Simulation summary

product complex (PC) for the ligand exchange Mo(CH3)Cl3(g) + Al(CH3)3(g) → Mo(CH3)2Cl2(g) + Al(CH3)2Cl(g), on the triplet surface | ωB97X-D3(BJ) | aluminum–chlorine distance for the bond that the reaction forms: 2.25 Å | MBO(Al–Cl) for the bond formed during the reaction: 0.67
IrO2 in P4_2/mnm, no. 136, scandium impurity atoms dissolved, chemical-potential range limited by precipitation of the pure elements or by vacancies forming spontaneously, without other compounds as competing phases | PBEsol on r2SCAN geometries (remark: the same calculation in r2SCAN missed its lab check) | Ir-rich equilibrium activation enthalpy of diffusion via V_Ir, with its most stable site as the zero of energy: 7.58 eV | equilibrium activation energy for diffusion by the Ir vacancy mechanism, relative to its most stable site (O-rich limit): 4.92 eV
InMe3 adsorbed on hydroxylated α-Al2O3(1-102), with 4.1 terminal OH and 4.1 bridging OH per nm², molecular adsorbate, areal density 0.82 nm⁻² | RPBE-D3//r2SCAN+rVV10 (remark: not checked against measurements) | E_ads (negative for stable adsorption): -1.05 eV
first transition state in the aqueous cleavage of the Si-H bond of SiH2(NH2)-H (a cluster model of hydrogen-rich nitride or polysilazane) by HF, 3 further explicit waters, etchant at 1 mol/L, associative path; at this point: Si-F forms | B3LYP-D4/C-PCM | d(Si–H) for the bond to the leaving group: 1.469 Å | imag. freq. (abs. value): 86 cm⁻¹ | forming Si–F bond distance: 2.499 Å | attack angle relative to the bond to the leaving group: 77 °
Ge–O bond cleavage in Ge(GeH3)3–OH (germanium cluster model) by H3PO4 in aqueous solution, 3 extra explicit H2O, [etchant] = 1 M, associative pathway | r2SCAN-D4/SMD//B3LYP-D4 (remark: this method missed its lab check; the change with temperature is unreliable; rough, as its top isn't a saddle) | log10 of the Eyring rate constant per bond (s⁻¹) at 80 °C and 1 M etchant: 3.6
monoclinic ZrO2 in P2_1/c, no. 14, strontium–tantalum defect pair (Sr(Zr)–Ta(Zr)), charge -2, spin 1/2, about C1 symmetry, nucleus: Sr with 7 O at 2.29 to 2.48 Å, part of the defect, 3.36 Å from the atom with the most spin | PBEsol on HSE06 geometries (remark: the isotropic part lacks core polarization) | isotropic hyperfine interaction constant A_iso for ⁸⁷Sr: 0.20 MHz | b(⁸⁷Sr) (hyperfine convention A∥ = a + 2b): -0.13 MHz
Ga3AlP4 in P-43m, O on P's site, an ordered alloy, in the growth that favours it most, with chemical potentials relative to the elements of -5.22 eV for O and -1.05 eV for P | r2SCAN with HSE06 band edges (remark: not checked against measurements) | E_form at the VBM (q = +1): 2.18 eV | E_form at the VBM (q = -1): 5.11 eV
amorphous In-Ga-Zn oxide (In:Ga:Zn = 2:1:1), H atom (neighbours In at 1.87 Å (which has 5 O), In at 2.06 Å (4 O); nearest O at 2.58 and 2.61 Å) at an O vacancy holding one H (charge -1; as H on metal; the missing O was bonded to 3 In and 1 Zn; nearest metals In at 1.8 Å, In at 2.1 Å, Zn at 2.2 Å, In at 2.3 Å and Ga at 3.2 Å) | HSE06 on r2SCAN geometries (remark: such values missed their lab check, which had only other elements; a learned potential made the glass; it may ionize in a larger cell; metals trap two of the electrons, and in HSE06 such forms are almost never as stable as charge +1) | ²H quadrupole coupling C_Q (eQV_zz/h): 0.039 MHz | EFG asymmetry parameter η: 0.47
In_i near the a-Al2O3/a-InGaZn4O7 interface, 4.5 Å into the amorphous Al2O3 from interface 2, bonded to 6 O at charge +3, bonded to 1 Al + 1 O at charge +1 | r2SCAN (remark: one site in one model; the same calculation in HSE06 missed its lab check) | defect effective U parameter centered on charge state +2: -1.00 eV
wurtzite-phase AlN(0001) layer between two platinum (111) contacts held at the same potential, 8 cation planes thick, fcc Pt strained to fit the film, abrupt single-domain model, with 1/3 H added for each outermost cation at its top interface, polarized toward the top interface | r2SCAN+rVV10 (remark: not checked against measurements; an electrode reconstructed; an electrode reconstructed in the reference capacitor) | Δ(E_CBM − EF) at the top interface relative to the stoichiometric termination: -0.09 eV
p(2×2)-O on Ru(0001) at a quarter monolayer in hcp hollows, band of the antisymmetric Ru-O stretch of O bonded to three Ru and Ti (one mode per cell) at the reacting site after the step TiCl4 → TiCl3* + Cl*, 1.0 nm² per periodic cell | PBEsol (remark: not checked against measurements; the product may have lower forms) | infrared intensity per cell for polarization perpendicular to the surface: 0.1 km/mol
Al(acac)(CH3)* → Al(CH3)* + acac* on the Al-terminated NiAl(100) surface, acac: acetylacetonate | rev-vdW-DF2 (remark: this method missed its lab check) | forward barrier Ea,fwd, referenced to the adsorbed reactant: 0.97 eV
α-quartz SiO2 in P3_221, no. 154, gallium–zirconium defect pair (Ga(Si)–Zr(Si)), total spin moment of 2 μB in the +1 charge state and 1 μB in the 0 charge state, with a metastable structure in the 0 charge state | HISS (remark: it has rearranged away from the named sites; the same atoms are lower as another defect; one vibration describes it poorly; from an extrapolated curve; such values missed their lab check) | Huang–Rhys factor in charge state +1, starting from the geometry of charge state 0: 88
tetragonal GeO2, aluminum–gallium defect pair (Al(Ge)–Ga(Ge)), charge -1, spin 1/2, about Cs symmetry, nucleus: Ge with 6 O at 1.83 to 1.95 Å, 1.95 Å from the atom with the most spin | DD-PBE0 on HSE06 geometries | ⁷³Ge quadrupolar coupling constant: 22.9 MHz | Voronoi spin population of the atom: -0.008 electrons
rutile MgF2 in P42/mnm, Sr on Mg's site, with the pure elements as reservoirs | r2SCAN with HSE06 band edges (remark: not converged with the cell's size; not checked against measurements) | ΔHf (EF = E_VBM + Eg/2): 0.45 eV | q minimizing the formation energy E_f(q) at EF = Eg/2 above the VBM: 0.00 e
c-In2O3, nitrogen–nitrogen defect pair (N(O)–N(O)), charge +2, spin 1, about C2 symmetry, nucleus: In with 6 O at 2.12 to 2.23 Å, 4.83 Å from the atom with the most spin, mean of 2 alike | r2SCAN on HSE06 geometries | Voronoi spin population of the atom: 0.001 electrons
amorphous In-Ga-O with In:Ga = 1:2, O atom (of a hydroxyl; neighbours In at 2.18 Å (which has 5 O), In at 2.21 Å (5 O); H at 0.970 Å; 0.97 Å from the defect) at interstitial H (charge -1; as a hydroxyl; nearest metals Ga at 2.3 Å, In at 2.5 Å, In at 2.5 Å, In at 2.8 Å and Ga at 3.1 Å) | HSE06 ΔSCF on r2SCAN geometries (remark: a learned potential made the glass; metals trap two of the electrons, and in HSE06 such forms are almost never as stable as charge +1; includes a lasting rearrangement of the glass; without the cell's charged background, about 0.2 eV higher per unit of positive charge) | EB(O 1s) − ⟨EB(O 1s, defect-free film)⟩: 0.33 eV
In-Ga-Zn oxide (amorphous, 1:1:2 metal atomic ratio), O atom (neighbours Zn at 1.87 Å (which has 3 O), Zn at 2.06 Å (4 O), In at 2.23 Å (5 O), In at 2.30 Å (5 O); 3.11 Å from the defect) at an O vacancy (charge +2; the missing O was bonded to 2 In and 2 Zn; nearest metals Zn at 2.3 Å, In at 2.3 Å, In at 2.4 Å, Zn at 2.9 Å and Zn at 3.2 Å), 1 eV smearing, energy calibration from the experimental ZnO peak position | LAK with a full core hole on r2SCAN geometries (remark: such values missed their lab check; a learned potential made the glass; includes a lasting rearrangement of the glass) | rising-edge energy at 0.25 Mb in the O K-edge absorption spectrum: 531.68 eV | absorption-weighted mean photon energy ⟨E⟩ at the O K edge from 528 to 548 eV: 538.06 eV | energy of the 1st of 4 peaks in the oxygen K-edge X-ray absorption spectrum: 533.5 eV | hν at the 2nd of 4 O K-edge absorption maxima: 536.2 eV | O K-edge absorption peak energy (3rd of 4 peaks): 539.0 eV | photon energy of the 4th of 4 absorption maxima at the oxygen K edge: 543.7 eV
O diffusion along the Σ5 (001) twist GB in fcc Ir | PBEsol (remark: the same calculation in r2SCAN missed its lab check) | Ea along [310], with any defect formation energy included: 1.63 eV | Ea along [-130], with any defect formation energy included: 1.63 eV | change in diffusion activation energy from bulk to boundary (direction of lowest activation energy): -1.03 eV | minimum Qgb plus segregation energy, relative to lattice diffusion: -2.55 eV
Si(SiH3)2(OH)-H + HF2⁻ + NH4⁺ (aq), Si-H bond cleavage (Si cluster), 3 extra explicit H2O, [preassociated etchant] = 1 M, associative mechanism | ωB97M-V/SMD//B3LYP-D4 (remark: this method missed its lab check) | ΔG(separated reactants → reactant complex) at 25 °C: 25.8 kJ mol⁻¹ | Gibbs free energy of the first transition state (Si-F bond formation and 2 H transfers) relative to the separated reactants at 25 °C: 59.4 kJ mol⁻¹ | G(adduct intermediate) − G(separated reactants) at 25 °C: 37.5 kJ mol⁻¹ | G(TS2) − G(separated reactants) for the Si–H bond-breaking and H-transfer step at 25 °C: 72.3 kJ mol⁻¹ | G(product complex) − G(separated reactants) at 25 °C: -62.2 kJ mol⁻¹
freestanding Hf0.5Zr0.5O2 membrane with (101) faces and 5 cation layers, derived from the tetragonal P42/nmc polymorph, 3.6 x 3.6 x 5.2 Å reference cell for hkl, interleaved Hf and Zr planes, top and bottom surfaces each with 3 NH3 adsorbed per 45 Å² cell | PBEsol on r2SCAN+rVV10 geometries (remark: not checked against measurements; it may have no barrier to the lower form; only metastable) | surface energy γ (mean of both faces, relative to the crystal and free NH3 at 0 K): 0.23 J m-2
RuSi in Pm-3m, no. 221, ruthenium-site gallium (Ga(Ru)) | optB86b-vdW on r2SCAN geometries (remark: not checked against measurements; may not be converged with the cell's size) | solution energy of Ga relative to bulk Ga and bulk Ru: 3.85 eV
AlP in F-43m, no. 216, F interstitial at the Al-core 30° Shockley partial dislocation, Burgers vector 1/6⟨112⟩, line along ⟨110⟩, glide plane (111), core structure: glide set, with its core atoms paired along the line, one defect per 15.5 Å of line | r2SCAN (remark: this method missed its lab check in Si; includes the potential of a charged line, which depends on the cell) | Eb to the dislocation (Eb > 0 attractive), EF − E_VBM = 1.04 eV: 0.21 eV | Eb to the dislocation (Eb > 0 attractive), EF − E_VBM = 1.85 eV: 0.21 eV
wurtzite AlN in P63mc, Y on Al's site next to Zr on Al's site, in its lowest form at each charge | DD-r2SCAN (remark: not checked against measurements) | lowest principal value of the defect elastic dipole, q = -1, Fermi energy at the valence-band maximum (expansion positive): 13.1 eV | elastic dipole P_mid (intermediate eigenvalue, positive for outward expansion of the crystal), charge -1, EF = VBM: 42.3 eV | highest principal component of the elastic dipole tensor, P_max (charge state -1, Fermi level at the valence band maximum, positive for expansion of the host): 43.9 eV
TiN in Fm-3m, no. 225, open step (edge ∥ [11-2]) on the (111) surface (N termination), unreconstructed single-layer step, (243) vicinal, 8.9 Å terraces, second-lowest-energy PBEsol edge termination at midway chemical potentials, least-coordinated atom N with 2 neighbours, stoichiometric | r2SCAN+rVV10 on rescaled PBEsol geometries (remark: this method missed its lab check; a single point with large forces left, so relaxing it would change the energy; may include a rearrangement that the flat terrace's cell can't make; the unreconstructed terrace may be unstable against steps) | step energy per repeat unit along the edge: 1085 meV | step line energy: 209.2 meV/Å
Si3N4 on polar-face GaN, Ga atom (bonded to 4 N at 1.87 to 1.99 Å; 3.0 Å from the defect's centre; 1.4 Å into the GaN from the interface at the N face (000-1) of GaN) at a Si dangling bond (backed by three N) (charge 0; spin moment 1 μB; 1.0 Å into the amorphous Si3N4 from the interface at the N face (000-1) of GaN) in a stack | r2SCAN ΔSCF on HSE06 geometries (remark: atoms' shifts narrowly missed their lab check; one small model of the interface; the mean of any spin-split line) | Ga 2p binding energy shift with respect to the same atom without the defect: -0.02 eV
β-phase Si3N4(0001) with surface densities of 6.0 nm⁻² for fluorine and 6.0 nm⁻² for NH, ligand transfer F* + SiCl3(CH3) → Cl* + SiFCl2(CH3), which hands Cl to a top Si atom (originally bonded to 3 N and 1 F), 1.50 nm² slab cell | HSE06-D3(BJ)//r2SCAN+rVV10 (remark: r2SCAN+rVV10 missed its lab check on barriers) | activation barrier relative to the adsorbed state: 2.33 eV | TS energy relative to separated reactants: 1.84 eV | reverse activation energy from the adsorbed products: 2.28 eV | highest overall barrier between any state and a later state, with the desorption step counted: 2.33 eV
amorphous Si4O5N2, reaction Si-N + H2 → Si-H + H-N of one molecule with one Si-N bond, at one 1.84 Å bond picked for a low transition state and for a low product, with the attacked Si bonded to 3 O and 1 N, and the leaving N to 3 Si at angles of 110° and 142° to the bond | transition-state theory on r2SCAN+rVV10 (remark: not checked against measurements; a learned potential made the glass; may be several orders of magnitude too high; no tunnelling or back reaction) | intrinsic rate constant at 25 °C with the molecule in place at the bond (log10 of the value in s⁻¹): -3.3 | log₁₀ of the pseudo-first-order rate constant per bond in s⁻¹, in equilibrium with gas at 1 bar and 25 °C: -15.6
clean (0001) surface of cobalt, surface Co atom (bonded to 9 Co, and to As of the adsorbate; 0.1 Å above the adsorbate-free surface's top heavy atom) beside intact adsorbed AsH3, θ = 1.19 nm⁻² | PBEsol ΔSCF on r2SCAN+rVV10 geometries (remark: its lab check passed, but had no case like this; its calibration, in a metal, may not carry over; at best metastable, as a reacted form is lower; about the mean of a spin-split line) | Co 2p3/2 core-level binding energy (CLBE, Fermi-level reference, aligned to one measured peak): 778.29 eV
SnS-type monolayer of Sn2STe (Sn and S above, Sn and Te below), zigzag polar variant, lattice held at that of the polar form | PBEsol (remark: not checked against measurements) | total energy minus that of the polar form: 59.75 meV per 4-atom cell
Cu adatom at a close-packed Pt(100) step | transition-state theory on RPBE with r2SCAN+rVV10's prefactor (remark: the same calculation in r2SCAN+rVV10 missed its lab check on barriers; the prefactor is assumed, and may be tenfold off) | rate constant k(25 °C) per path for descent of the step by the exchange mechanism: 2.3e-05 s⁻¹ | rate constant k(100 °C) per path for descent of the step by the exchange mechanism: 0.068 s⁻¹ | rate constant k(250 °C) per path for descent of the step by the exchange mechanism: 600 s⁻¹ | rate constant k(400 °C) per path for descent of the step by the exchange mechanism: 92000 s⁻¹
a 4-layer stack of GaSe in AbbA BccB CbbC BaaB stacking, sites lettered from the bottom, anions in capitals | optB86b-vdW (remark: not checked against measurements) | a (fixed at the monolayer value): 3.773 Å | electrostatic potential of the top vacuum region relative to the bottom one: -47.6 mV | out-of-plane polarization P_2D (positive upward): -0.421 pC/m